Within r²SCAN+rVV10, an isolated slab with 8 metal-atom layers built from bulk ferroelectric Pca21 HfO2 in the (011) orientation (polar c axis, 1 O replaced by N on the positive surface and 1 by F on the negative surface per 37 Å² cell) (remark: not checked against measurements; the k-mesh can miss a band edge) is found to have an ionisation energy (polarization's positive face) of 5.90 eV, an ionisation energy (polarization's negative face) of 6.08 eV, an electron affinity (polarization's positive face) of 1.84 eV, an electron affinity (polarization's negative face) of 2.02 eV and a calculated band gap (counting any surface states) of 4.1 eV.